As2B3InP2 [Cm] by PBEsol+D3(BJ) (remark: doubtful: it includes the strain energy of another functional's geometry) -> formation enthalpy 0.03 eV/atom
Ba2O6PbPt2Sr [Cm], +1.6% biaxial (010) strain at constant perpendicular cell length by HSE06 -> average distance from each atom to its closest neighbor 2.210 Å, d_min(O–first shell) 2.019 Å, largest O–ligand distance in the first coordination shell 2.075 Å